Within transition-state theory on rev-vdW-DF2//r²SCAN+rVV10, the reaction Si3H8(g) → Si2H5* + SiH3* (dissociative adsorption; Si2H5 goes to the Ge atom and SiH3 to the Si atom) at the two atoms of one dimer (bare Si and bare Ge) on otherwise H-covered Si(001)-2×1 (2.36 nm² cell) (remark: r2SCAN+rVV10 missed its lab check on barriers) is found to have a log10 of the rate of crossing the barrier in s⁻¹ (from the gas at 1 Torr, per free site, 400 °C) of 1.2, a log10 of the rate of crossing the barrier in s⁻¹ (from the gas at 1 Torr, per free site, 600 °C) of 1.1, a log10 of the rate of crossing the barrier in s⁻¹ (from the gas at 1 Torr, per free site, 800 °C) of 1.0, a log10 of the rate of crossing the barrier in s⁻¹ (from the gas at 1 Torr, per free site, 1000 °C) of 1.0, a log10 of the rate constant of crossing the barrier in s⁻¹ (from the adsorbed state, 400 °C) of 9.5 and a log10 of the rate constant of crossing the barrier in s⁻¹ (from the adsorbed state, 600 °C) of 10.2.